r²SCAN gives YPt8P2 in C2/m a magnetic moment of 0.00 μB/atom.
r²SCAN predicts that rosiaite-type strontium metaantimonate has a shear modulus of 50 GPa and a Young's modulus of 130 GPa.